Computed values

crystal & space group & case & functional & result \\
\hline
Sr2GeSe4 & Ama2 & Ge vacancy & r2SCAN+rVV10 with HSE06 band edges & number of unpaired electrons (q = +2) 0.00; number of unpaired electrons (q = +1) 1; number of unpaired electrons (q = 0) 0.00; number of unpaired electrons (q = -3) 1; number of unpaired electrons (q = -4) 0.00 \\
Hf$_2$BaO$_5$ & No. 12 & Vac$_{Ba}$ center, Wyckoff position 2a (0, 0, 0) & r2SCAN with HSE06 band edges & number of unpaired electrons (q = -1) 1; number of unpaired electrons (q = -2) 0.00 \\
alpha-MoO3 & Pnma & Sb on Mo's site & r2SCAN+rVV10 with HSE06 band edges & number of unpaired electrons (q = +3) 0.00; number of unpaired electrons (q = +2) 1; number of unpaired electrons (q = +1) 0.00; number of unpaired electrons (q = 0) 1; number of unpaired electrons (q = -1) 0.00 \\
Cd2ZnS3 & Imm2 & S on Cd's site & r2SCAN with HSE06 band edges & number of unpaired electrons (q = +2) 0.00; number of unpaired electrons (q = +1) 1; number of unpaired electrons (q = 0) 0.00; number of unpaired electrons (q = -2) 0.00 \\